DFT results

[PtI(H2O)3]+ (solvent: water), square-planar geometry, singlet state by B3LYP-D4/C-PCM with 12 explicit outer waters -> mean bond length from Pt to I 2.622 Å, mean bond length from Pt to water 2.071 Å, number of hydrogen bonds donated to the outer waters 6, number of hydrogen bonds accepted from the outer waters 3